harmonic transition-state theory on optB88-vdW//rev-vdW-DF2 run on SiF2I2_ads → SiF2I_ads + I_ads step on the Ru/Si-terminated surface of CsCl-type RuSi(110) (remark: the same calculation in rev-vdW-DF2 missed its lab check on barriers; an adsorbed state has a lower form, perhaps behind a barrier; it probably has a faster way to split) finished: log10 of the forward rate constant in s⁻¹ at 200 °C = 11.8, log10 of the forward rate constant in s⁻¹ at 300 °C = 12.1, log10 of the forward rate constant in s⁻¹ at 400 °C = 12.3
r2SCAN + Boltzmann transport with a constant mean free path run on MgNi6Ge6 [P6/mmm], r2SCAN structure (remark: not checked against measurements) finished: transverse orbital magnetoresistance ratio averaged over three axes for field times mean free path of 100 T nm = 3.0 %, transverse orbital magnetoresistance ratio averaged over three axes for field times mean free path of 1000 T nm = 72 %, relative resistivity change from orbital motion in a longitudinal magnetic field, averaged over three axes at Bℓ = 100 T nm = 1.6 %, relative resistivity change from orbital motion in a longitudinal magnetic field, averaged over three axes at Bℓ = 1000 T nm = 27 %
optB88-vdW//rev-vdW-DF2 run on surface reaction HCO_ads → CH_ads + O_ads on NiSi(010) terminated by both Ni and Si atoms (axis convention b < a < c) (remark: not checked against measurements) finished: ΔE_rxn (species adsorbed separately) = -1.15 eV
harmonic transition-state theory on RPBE//rev-vdW-DF2 run on CH3CH(CH)NC(CH3)NCH(CH)CH3* dissociation to CH3CH(C)NC(CH3)NCH(CH)CH3* + H* at the (0001) surface of cobalt finished: log10 of the forward rate constant in s⁻¹ at 200 °C = 8.7, log10 of the forward rate constant in s⁻¹ at 300 °C = 9.5, log10 of the forward rate constant in s⁻¹ at 400 °C = 10.1, log₁₀(k_−1/s⁻¹), reverse step, per site with θ = 1 for each reacting adsorbate, T = 300 °C = 7.8
r2SCAN+rVV10 run on hydroxyl-terminated bixbyite In2O3(111) with 3.4 bridging OH groups per square nanometer, band of the antisymmetric Mo-O stretch of O bonded to In and Mo (2 modes per cell) at the reacting site after the step O-H* + MoO2Cl2 → O-MoO2Cl* + HCl, slab model with a cell area of 1.8 nm² (remark: such values missed their lab check in r2SCAN+rVV10; the product may have lower forms) finished: min. harmonic freq. in the band = 894 cm^-1, harmonic wave number of the uppermost mode in the band = 907 cm^-1, harmonic infrared absorption frequency for surface-normal polarisation = 907 cm^-1, ω_harm (E ∥ surface) = 900 cm^-1
transition-state theory on rev-vdW-DF2//r2SCAN+rVV10 run on bare (0001) face of ruthenium, tricarbonyl(trimethylenemethane)ruthenium adsorbed on a full inhibitor layer of butanal (bound by butanal → C4H7O* + ½ H2; 3.8 per nm²), cell footprint 1.57 nm², gas pressure set to 10 Pa (remark: not checked against measurements; with estimated vibrations) finished: log10 of the equilibrium fractional coverage by the intact molecule at 250 °C, ignoring reactions = -9.4
PBEsol on r2SCAN geometries run on Mo [Im-3m], Cu migration by the vacancy mechanism, on Mo's site, paired with a vacancy of Mo (remark: the same calculation in r2SCAN missed its lab check on differences between solutes) finished: activation energy of diffusion with equilibrium vacancies = 4.00 eV, activation energy of diffusion at a fixed vacancy concentration = 1.02 eV
rev-vdW-DF2 run on SiF4(ads) → SiF3(ads) + F(ads) on Si-terminated CoSi2(111) finished: Si-F separation at the saddle point for the dissociating bond = 1.70 Å, abs(ν_imag) at the TS, rigid slab = 141 cm^-1, net QTAIM charge on the adsorbate in the transition state = -0.37 e, E_ZPE(TS) − E_ZPE(IS) = -0.04 eV
CCSD(T)//ωB97X-D3(BJ) run on SnO + Br⁺ + 2e⁻ channel in the electron ionization of gas-phase SnOBr (remark: not checked against measurements) finished: thermodynamic threshold energy at 0 K = 12.80 eV
HISS run on H_i in amorphous Ga2O3, 180-atom supercell, sample 4, E_F at the CBM, referenced to ½H2 (remark: a learned potential made the glass; not checked against measurements; includes a lasting rearrangement of the glass) finished: minimum E_form over sites (q = -1, hydroxyl next to 2 trapped electrons) = -0.61 eV
r2SCAN+rVV10 run on α-PbO2-type TiO2 with 1 Mg for Ti and 1 O vacancy in 16 formula units, lowest arrangement found, stress-free, space group P1 (remark: not checked against measurements; the α-PbO2-type cell's phonons weren't tested) finished: smallest unit cell dimension = 4.538 Å, middle value of the three lattice constants = 4.911 Å, max(a, b, c) = 5.498 Å, V per formula unit = 30.64 Å³, maximum atomic displacement from ideal positions = 0.31 Å
RPBE//r2SCAN+rVV10 run on clean amorphous HfO2 surface, reaction Hf(tfac)4* + 4 H* (on O) → Hf vacancy holding 4 H + Hf(tfac)4(g) (tfac = trifluoroacetylacetonate) at a top Hf atom (originally bonded to 5 O), in-plane supercell area: 1.19 nm2 (remark: not checked against measurements; a state may be metastable; crowded by its periodic images; one patch of a glass that a learned potential made) finished: energy change on desorption of the etch product = -2.34 eV
HSE06 on r2SCAN geometries run on a-InGaZnO (In:Ga:Zn = 1:2:1), In atom (neighbours O at 2.13, 2.14, 2.18, 2.21, 2.21 and 2.46 Å; nearest metal Zn at 3.22 Å; 2.63 Å from the defect) at interstitial H (charge +1; as a hydroxyl; nearest metals Zn at 2.4 Å, In at 2.6 Å, In at 2.6 Å, Ga at 2.9 Å and Ga at 3.0 Å) (remark: such values missed their lab check, which had only other elements; a learned potential made the glass) finished: ¹¹⁵In quadrupolar coupling constant C_Q = 154 MHz, asymmetry η_Q of the quadrupole coupling tensor = 0.43
r2SCAN+rVV10//rev-vdW-DF2 run on RhCl(CO)2* + AlH3* -> AlH3Cl* + Rh(CO)2* on Al/Rh-terminated RhAl (110) (remark: this method puts whole depositions too far uphill) finished: ΔE_rxn (species adsorbed separately) = -0.92 eV
PBE0-D3(BJ)//ωB97X-D3(BJ) run on gas-phase ion-pair formation e⁻ + PMe2(SMe) → PMe2⁺ + SMe⁻ + e⁻ (remark: not checked against measurements) finished: thermodynamic threshold energy at 0 K = 9.08 eV
r2SCAN+rVV10 + spin-orbit coupling run on an adatom of Se on the S face on free-standing monolayer MoSSe (Janus 2H) (remark: such values missed their lab check) finished: (+1/0) charge transition level above the VBM = -0.25 eV, (+1/0) charge transition level below the CBM = 1.85 eV, vacuum-aligned ε(+1/0) = -6.07 eV
DFT-r2SCAN run on tetragonal TaAl3 [I4/mmm, #139], aluminum vacancy, Al site (2b) in the TiAl3-type structure finished: defect relaxation volume (256-site supercell) = -2.9 Å³, shortest vacancy–Ta distance = 2.75 Å
ωB97M-V/C-PCM//B3LYP-D4 run on conversion of H2O2 and Si(OH)(GeH3)(SiH3)2 to H2O and Si(OH)(SiH3)2(OGeH3) in an aqueous medium, un-ionized molecules at 1 M in pure water, without explicit solvation (remark: checked against only a few measurements) finished: free-energy change ΔG from reactants to products at 25 °C = -441.5 kJ mol⁻¹
r2SCAN-D4//PBE0-D3(BJ) run on gas-phase reaction SnMe2F2 → SnMeF2 + Me finished: DH_298 (bond dissociation enthalpy) = 260.0 kJ mol⁻¹
rev-vdW-DF2 run on CH3C(O)CHCCH2 on the silicon-terminated IrSi(011) surface, Miller index referred to axes b < a < c finished: ΔE_ZPE,ads = 0.07 eV, net QTAIM charge on the adsorbate = -1.46 e, ΔΦ upon adsorption (1 adsorbate per 1.57 nm²) = -0.28 eV, highest unscaled harmonic adsorbate frequency ω_max = 3044 cm^-1
transition-state theory on ωB97M-V//r2SCAN+rVV10 run on a-Si3N4 surface bearing 4.3 NH2 groups and 4.3 NH groups per nm², reaction [C2H3O2]* + Hf(NO3)4 → NO3* + [C2H3O2]Hf(NO3)3 at a full inhibitor layer of acetic acid (bound by AcOH + NH2* → C2H3O2* + NH3; 4.3 per nm²), cell footprint 1.16 nm², gas pressure set to 10 Pa (remark: not checked against measurements; from a constrained structure, not a true saddle; its edge-sharing tetrahedra may be unusually reactive; one patch of a glass that a learned potential made; the slab has a lower form; with estimated vibrations) finished: lg(k/s⁻¹) for the reaction starting from the adsorbed state, 250 °C = -12.3
optB88-vdW//rev-vdW-DF2 run on NH3* → NH2* + H* on Rh(111) precovered with 7.0 Cl/nm², periodic surface cell of 1.01 square nanometres (remark: not checked against measurements) finished: ΔE_rxn (species adsorbed separately) = 1.07 eV
transition-state theory on r2SCAN+rVV10 run on bare Cu(111), reaction C2H5O* → C2H4O + H* at a full inhibitor layer of ethanol (bound by EtOH → C2H5O* + ½ H2; 4.7 per nm²), 1.48 nm² cell (remark: this method missed its lab check on layers' densities and losses) finished: base-10 logarithm of the per-site net rate in s⁻¹ at 150 °C, assuming no competing reactions = 2.8, base-10 logarithm of the per-site net rate in s⁻¹ at 250 °C, assuming no competing reactions = 4.9, base-10 logarithm of the per-site net rate in s⁻¹ at 350 °C, assuming no competing reactions = 6.3, base-10 logarithm of the per-site net rate in s⁻¹ at 450 °C, assuming no competing reactions = 7.4
ωB97X-D3(BJ) run on gaseous AsOCl2, name: dichlorooxoarsenic finished: harmonic vibrational wavenumber (mode 1 of 6, in increasing order) = 158 cm^-1, harmonic vibrational wavenumber (mode 2 of 6, in increasing order) = 198 cm^-1, harmonic vibrational wavenumber (mode 3 of 6, in increasing order) = 222 cm^-1, harmonic vibrational wavenumber (mode 4 of 6, in increasing order) = 415 cm^-1, harmonic vibrational wavenumber (mode 5 of 6, in increasing order) = 423 cm^-1, harmonic vibrational wavenumber (mode 6 of 6, in increasing order) = 890 cm^-1
ωB97X-D3(BJ) run on gaseous CH2FCl, name: chlorofluoromethane finished: Hirshfeld atomic charge of C = 0.04 e, Hirshfeld charge q(H) per atom = 0.06 e, Hirshfeld atomic charge of F = -0.11 e, Hirshfeld atomic charge of Cl = -0.06 e
r2SCAN+rVV10 run on a-SiO2 with OH:Si = 1:6 (Si36O75H6 cell), one CO2 molecule, at rest in the lowest-energy site of one cell, centered 3.02 Å from the nearest atom of the pristine glass, shortest O–O contact 2.83 Å (remark: the glass is a bond-switching model) finished: harmonic wavenumber ν̃ of the highest-frequency guest mode in a rigid glass matrix = 2410 cm^-1, guest harm. vib. freq. (2nd highest, glass fixed) = 1360 cm^-1, ω_harm of the guest (3rd highest mode, fixed host) = 640 cm^-1, 4th highest guest harmonic frequency in the frozen-host approximation = 630 cm^-1, 5th highest guest harmonic frequency in the frozen-host approximation = 140 cm^-1, 6th highest guest harmonic frequency in the frozen-host approximation = 120 cm^-1
r2SCAN ΔSCF run on amorphous indium zinc oxide with an atomic In:Zn ratio of 1:1, O atom (neighbours In at 2.09 Å (which has 5 O), In at 2.19 Å (6 O), In at 2.28 Å (6 O), In at 2.34 Å (5 O); 2.37 Å from the defect) at an O vacancy (charge +2; the missing O was bonded to 3 In and 1 Zn; nearest metals Zn at 2.1 Å, In at 2.2 Å, In at 2.5 Å, In at 2.7 Å and Zn at 3.4 Å) (remark: not checked against measurements; a learned potential made the glass; without the cell's charged background, about 0.2 eV higher per unit of positive charge) finished: O 1s core-level binding energy shift relative to the O average in the defect-free film = 0.24 eV
ωB97M(2)//PBE0-D3(BJ) run on gas-phase reaction Cu(OEt) → Cu(OH) + C2H4 (remark: not checked against measurements) finished: one-step activation enthalpy at 298 K = 228.2 kJ mol⁻¹
PBEsol on HSE06 geometries run on SiO2-covered Si(001) (model #2), model's 3 Si atoms bonded to three Si and one H in the Si in a stack (remark: atoms' shifts narrowly missed their lab check; one small model of the interface; the frozen core made Si's shifts 12% too large in test molecules) finished: mean initial-state Si 2p BE shift vs. the mean line inside the Si = -0.28 eV, lowest initial-state contribution to the Si 2p chemical shift from the mean peak position inside the silicon = -0.42 eV, highest Si 2p core-level binding-energy shift without final-state effects, measured from the mean line inside the silicon = -0.21 eV
DFT-HSE06 run on model 2 of the a-SiO2/a-InGaZnO4 interface with a nearby oxygen vacancy, 5.3 Å into the amorphous SiO2 from interface 2, total charge +1, reaction: among the atoms of Si-H-Si, a step that breaks O-Si and Si-H and forms Si-Si and O-H (remark: one path at one site in one model; a more direct path may be much lower; an end point may not be fully relaxed; may include a change elsewhere in the stack; more than one step, with one saddle converged; the products have a lower arrangement; not checked against measurements) finished: backward barrier = 1.45 eV
scalar-relativistic r2SCAN run on an isolated pair of neutral K and Sr atoms, lowest electronic state found, relative to the separate atoms (remark: not checked against measurements) finished: interaction potential at an internuclear distance of 3.25 Å = 0.435 eV, interaction potential at an internuclear distance of 3.5 Å = 0.111 eV, interaction potential at an internuclear distance of 3.75 Å = -0.091 eV, interaction potential at an internuclear distance of 4 Å = -0.202 eV
CCSD(T)//PBE0-D3(BJ) run on the gas-phase reaction CoCp2 + NH3 → CoCp(NH2) + CpH (remark: not checked against measurements; a ground state's spin is unsure; a large T1 diagnostic) finished: enthalpy of reaction at 298 K = 180.7 kJ mol⁻¹